Computed values

According to DFT-r2SCAN, amorphous SiO2/predominantly crystalline HfO2 with an oxide layer of bismuth at 3.6×10¹⁴ cations/cm² (remark: a learned potential made the glass; this method failed its lab check) has a ΔVt of -0.483 V, a thickness increase of 1.604 angstrom and a ΔE per cation vs. crystalline oxide of -0.541 eV. At the DFT-r2SCAN level, an a-SiO2/largely crystalline HfO2 stack with a dipole layer of 75% Pb/25% Sc oxide (remark: a learned potential made the glass) shows a ΔVt of -0.781 V, a thickness increase of 2.823 angstrom and a ΔE per cation vs. crystalline oxide of -0.283 eV. At the DFT-r2SCAN level, an a-SiO2/largely crystalline HfO2 stack with a dipole layer of 75% Be/25% Y oxide (remark: a learned potential made the glass) shows a ΔVt of -0.084 V, a thickness increase of 1.469 angstrom and a ΔE per cation vs. crystalline oxide of 0.329 eV. According to DFT-r2SCAN, an a-SiO2/largely crystalline HfO2 stack with a dipole layer of 50% La/50% Mo oxide (remark: a learned potential made the glass) has a ΔVt of -0.446 V, a thickness increase of 3.736 angstrom and a ΔE per cation vs. crystalline oxide of -0.535 eV. According to DFT-r2SCAN, amorphous SiO2/largely crystalline HfO2 with an oxide layer of 50% Ba and 50% P (remark: a learned potential made the glass) has a ΔVt of -0.840 V, a thickness increase of 3.448 angstrom and a ΔE per cation vs. crystalline oxide of -1.714 eV. At the DFT-r2SCAN level, an a-SiO2/largely crystalline HfO2 stack with a dipole layer of 50% Mo/50% Y oxide (remark: a learned potential made the glass) shows a ΔVt of -0.226 V, a thickness increase of 3.536 angstrom and a ΔE per cation vs. crystalline oxide of -0.295 eV. At the DFT-r2SCAN level, amorphous SiO2/largely crystalline HfO2 with an oxide layer of 50% Dy and 50% Mg (remark: a learned potential made the glass) shows a ΔVt of -0.388 V, a thickness increase of 2.020 angstrom and a ΔE per cation vs. crystalline oxide of 0.028 eV. At the DFT-r2SCAN level, amorphous SiO2/largely crystalline HfO2 with an oxide layer of 75% B and 25% In (remark: a learned potential made the glass) shows a ΔVt of -0.153 V, a thickness increase of 2.255 angstrom and a ΔE per cation vs. crystalline oxide of 0.195 eV. According to DFT-r2SCAN, amorphous SiO2/largely crystalline HfO2 with an oxide layer of 75% Nb and 25% Dy (remark: a learned potential made the glass) has a ΔVt of -0.151 V, a thickness increase of 3.143 angstrom and a ΔE per cation vs. crystalline oxide of -0.098 eV. At the DFT-r2SCAN level, an a-SiO2/largely crystalline HfO2 stack with a dipole layer of 50% Al/50% In oxide (remark: a learned potential made the glass) shows a ΔVt of 0.037 V, a thickness increase of 2.180 angstrom and a ΔE per cation vs. crystalline oxide of 0.444 eV. According to DFT-r2SCAN, amorphous SiO2/predominantly crystalline HfO2 with an oxide layer of silver at 10.9×10¹⁴ cations/cm² (remark: a learned potential made the glass; this method failed its lab check) has a ΔVt of -1.134 V, a thickness increase of 2.869 angstrom and a ΔE per cation vs. crystalline oxide of 0.033 eV. At the DFT-r2SCAN level, an a-SiO2/largely crystalline HfO2 stack with a dipole layer of 50% Ce/50% Y oxide (remark: a learned potential made the glass) shows a ΔVt of -0.413 V, a thickness increase of 2.818 angstrom and a ΔE per cation vs. crystalline oxide of 0.248 eV. At the DFT-r2SCAN level, an a-SiO2/largely crystalline HfO2 stack with a dipole layer of 50% Gd/50% Ta oxide (remark: a learned potential made the glass) shows a ΔVt of -0.164 V, a thickness increase of 3.010 angstrom and a ΔE per cation vs. crystalline oxide of -0.075 eV. At the DFT-r2SCAN level, amorphous SiO2/largely crystalline HfO2 with an oxide layer of 75% Nb and 25% Ta (remark: a learned potential made the glass) shows a ΔVt of -0.292 V, a thickness increase of 3.323 angstrom and a ΔE per cation vs. crystalline oxide of 0.034 eV. According to DFT-r2SCAN, a-SiO2/largely crystalline HfO2 with a layer of (Mg,V)Ox, Mg:V = 50:50, at 3.6×10¹⁴ cations/cm² (remark: a learned potential made the glass; this method failed its lab check) has a ΔVt of -0.188 V, a thickness increase of 1.318 angstrom and a ΔE per cation vs. crystalline oxide of 0.086 eV. At the DFT-r2SCAN level, amorphous SiO2/largely crystalline HfO2 with an oxide layer of 75% Lu and 25% Ca (remark: a learned potential made the glass) shows a ΔVt of -0.442 V, a thickness increase of 2.326 angstrom and a ΔE per cation vs. crystalline oxide of -0.070 eV.